First-principles data

According to rVV10, C₈H₆N₂S₆ (#14) has a mean electron effective mass of 0.65 m_e.